DFT results

Compound  Case  Method  Remark  Minimum bond distance r_min(Co–C) [Å]  Maximum bond distance r_max(Co–C) [Å]  Shortest Co–Cu bond length to the surface [Å]  Maximum Co–Cu bond distance to the substrate [Å]  z − z(top heavy atom of the adsorbate-free surface) [Å]
bare Cu(100) surface  Co atom (in C6H5CoO; bonded to 6 C, and to 4 Cu of the surface) of the adsorbed product of the step CoCp(CO)2 → Co(C5H5)(CO)* + CO*, at a coverage of 0.99/nm²  r2SCAN+rVV10  the product may have lower forms  1.72  2.11  2.48  2.57  1.9